PBEsol run on beta-cristobalite SiO2 (I-42d), (110) surface, 7.1 Å film finished: surface energy per unit area = 2.03 J m-2 [lab value: SiO2 (phase not stated): mean surface energy 0.2577 J/m² (powder, filler surface in air, sum of dispersion and polar components, gravimetric wetting measurement)]
PET-OMAD-S (machine-learned potential) run on ordered PtGe0.5Si0.5(100) (Pmma), slab thickness = 5.0 Å finished: surface energy per unit area = 0.72 J m-2
rigid-ion Morse (force field) run on rock-salt ZnO (Fm-3m), (001) surface, 8.5 Å film finished: surface energy per unit area = 1.01 J m-2
MACE-MPA-0 (machine-learned potential) run on CuLaOSb(100) (P4/nmm), slab thickness = 4.1 Å finished: surface energy per unit area = 0.65 J m-2
MACE-MPA-0 (machine-learned potential) run on GeSiW(100) (Cmmm), slab thickness = 4.7 Å finished: surface energy per unit area = 1.44 J m-2
r²SCAN run on LiO2Ti(100) (I41/amd), slab thickness = 8.1 Å finished: surface energy per unit area = 1.12 J m-2
r²SCAN run on ordered Sb2Se0.5Te2.5(010) (C2/m), slab thickness = 8.5 Å (remark: doubtful: it includes the strain energy of another functional's geometry) finished: surface energy per unit area = 0.22 J m-2
LDA run on Al3C3Zn(11-20) (R3m), slab thickness = 6.8 Å (remark: doubtful: it includes the strain energy of another functional's geometry) finished: surface energy per unit area = 2.00 J m-2